DFT results

monoclinic SiS2 (space group No. 14) by r2SCAN+D4 -> density 2.21 g/cc, formation energy with respect to competing phases -457 meV per atom [measured: SiS2 (Ibam): density = 2020 kg/m³ (298 K)]